Computed values

Formula	Case	Theory	Remark	⁷¹Ga quadrupolar coupling constant C_Q [MHz]
amorphous InGaZnO4 (cooled at 3 K/ps)	Ga atom (bonded to 5 O at 1.86 to 2.29 Å), defect-free, quenched sample 1	r2SCAN with semicore states	such values missed their lab check; a learned potential made the glass	14.1